First-principles data

| formula | space group | system | method | remark | result |
|---|---|---|---|---|---|
| gas-phase reaction SiF3(hfac) → SiF3 + hfac | - | hfac: hexafluoroacetylacetonato | ωB97M-V//PBE0-D3(BJ) | not checked against measurements | bond-breaking enthalpy at 298 K 457.1 kJ mol⁻¹; G(products) − G(reactants) at 298 K and 1 bar 394 kJ mol⁻¹; G(products) − G(reactants) at 500 K and 1 bar 350 kJ mol⁻¹; G(products) − G(reactants) at 700 K and 1 bar 306 kJ mol⁻¹ |
| β-gallium sesquioxide | C2/m, monoclinic | Mn at the Ga position, most stable configuration of each charge state | DFT-HSE06 | the supercell may bias an open shell's anisotropy; not checked against measurements | lowest principal elastic dipole moment at charge +1 and E_F = E_v (positive sign: defect expands the lattice) -3.9 eV; middle eigenvalue of the elastic dipole tensor, charge state +1, E_F at the valence band maximum (positive for lattice expansion) -3.5 eV; largest principal value of the elastic dipole tensor in charge state +1 with the Fermi level at the VBM (positive for lattice expansion) -2.7 eV |
| bare Co(0001) surface | - | reaction Ru(C6H6)(chd) → Ru(chd)* + C6H6* (Ru(C6H6)(chd) = (benzene)(1,3-cyclohexadiene)ruthenium), cell footprint 0.84 nm² | rev-vdW-DF2//r2SCAN+rVV10 | not checked against measurements | annealed-surface reaction energy, separated reactants to adsorbed products -2.39 eV |
| a-InGaZnO4 obtained at a quenching rate of 270 K ps⁻¹ | - | Ga atom (bonded to 5 O at 1.86 to 2.05 Å), non-defective cell, melt-quench realization 4 | r2SCAN with semicore states | such values missed their lab check; a learned potential made the glass | ⁷¹Ga QCC (C_Q) 7.6 MHz |